First-principles data

| Compound | Symmetry | Case | Theory | Remark | Result |
|---|---|---|---|---|---|
| rhombohedral Al₂Ga₃P₃Sb₂ (112̄0) surface | R3m | 8.1 Å thick layer | GGA-PBEsol | - | surface energy per unit area 0.60 J/m² |
| tetragonal Zn₂PtCo | P4/mmm | Al substitutional on Zn (Al_Zn), 1 out of 16 | r²SCAN | - | lattice constant a 3.848 Å; lattice parameter c 3.598 Å; avg. dopant–NN distance (12 neighbors) 2.659 Å; relative change in mean atomic volume 0.035 % |
| NiY₂Ge | - | (010) film, film thickness ~8 Å, plane indexed on the ordered lattice | optB88-vdW | - | DOS within ~0.2 eV of EF 0.525 states/eV per atom |
| 1T-TiS₂ | - | Ca substitutional on Ti (Ca_Ti), 1 out of 9 | r²SCAN | doubtful: it includes the strain energy of another functional's geometry | energy of substitution 2.27 eV |
| CsVS3 | - | (100) film, about 10 Å thick (on the ordered crystal's own axes), with Se for the outermost S | HSE | - | theoretical direct gap Eg,dir 0.800 eV |
| triclinic As₁₄In₂Te₁₉ | P1 | near configuration | LDA | doubtful: it includes the strain energy of another functional's geometry | pairwise interaction energy ΔE_int (positive = repulsive) -0.178 eV |
| monoclinic GaInSe₃ | C2/m | sheet, thickness 1 layer | HSE06+D3(BJ) | - | E_vac − E_VBM 6.84 eV |
| ScTi2Al4 | I4/mmm | Hf substituting for Ti, 1 in 8 | r²SCAN | - | DOS within ~0.4 eV of EF 0.808 states/eV per atom |
| orthorhombic CV₂ (001) surface | - | 7.5 Å thick layer | GGA-PBEsol | - | DOS within ~0.2 eV of EF 0.665 states/eV per atom |
| monoclinic BaCs₂I₄ (010) surface | C2/m | 12.7 Å thick layer | r²SCAN | - | ⟨dNN⟩ 3.519 Å; z_max − z_min of the slab's atomic positions 10.80 Å; minimum nearest-neighbour distance 3.313 Å |
| tetragonal Co₅Rh₄ (100) surface | I4/mmm | 7.7 Å thick layer | rMS-RPBEl | - | DOS within ~0.2 eV of EF 1.078 states/eV per atom; DOS spin polarization near EF -13.82 %; maximum site-projected spin moment 2.067 μ_B |
| tetragonal Cu₃AuPd₂ | P4/mmm | - | r²SCAN+rVV10 | - | DOS within ~0.2 eV of EF 0.256 states/eV per atom |
| monoclinic Fe₄Nb₂Zr₂AsP₃ | Pm | - | r²SCAN | - | DOS within ~0.4 eV of EF 0.609 states/eV per atom; mixing enthalpy with respect to Pmn21 ZrNbFe₂P₂ and Pmn21 ZrNbFe₂As₂ 5.765 meV per atom |
| hexagonal K₄Na₂AsBi | P6̄m2 | S substitutional on As (S_As), 1 out of 4 | SOGGA | doubtful | total spin moment per cell 0.246 μ_B; maximum site-projected spin moment 0.008 μ_B |
| tetragonal Ni₄Y₂GeAs₃ | P4̄m2 | - | HSE | - | DOS within ~0.4 eV of EF 0.351 states/eV per atom; modulus of rigidity (Hill average) 44.66 GPa; VRH-averaged elastic modulus E 120.6 GPa; elastic tensor component C11 185.1 GPa; elastic tensor component C12 101.5 GPa; elastic tensor component C13 112.3 GPa |
| rhombohedral RuCaO₃ (112̄0) surface | R3̄c | 11.0 Å thick layer | GGA-PBEsol | - | surface energy per unit area 1.23 J/m² |
| In₂ZnS₄ | - | sheet | GGA-PBEsol | - | lattice constant a 3.861 Å; vertical distance between the top and bottom atoms 9.429 Å |
| hexagonal Sn₃RhIr₂Mg₃ | P6̄2m | - | rev-vdW-DF2 | - | DOS within ~0.4 eV of EF 0.446 states/eV per atom |
| PbZnTe2 | R3m | - | SCAN | - | theoretical energy band gap 0.86 eV |
| monoclinic InPt₂Sr₂ (010) surface | C2/c | 11.9 Å thick layer | GGA-PBEsol | - | surface energy per unit area 1.01 J/m² |
| tetragonal Pt₈Ti (100) surface | I4/mmm | 16.6 Å thick layer | r²SCAN+SOC | doubtful: it includes the strain energy of another functional's geometry | surface energy per unit area 2.30 J/m² |
| tetragonal Sn₃Ag₁₂Mg | P4/mmm | neutral vacant Ag site (Va_Ag) (site 4 of 5), vs. pure elements, 32 atoms/cell | r²SCAN-L | doubtful: it includes the strain energy of another functional's geometry | formation energy 0.54 eV |
| monoclinic PtNiNb₂ | C2/m | - | GGA-PBEsol | - | theoretical energy band gap 0.00 eV |
| Cs2PoAt6 | Fm-3m | (111) surface, 20.7 Å film | HISS | - | theoretical direct gap Eg,dir 1.994 eV |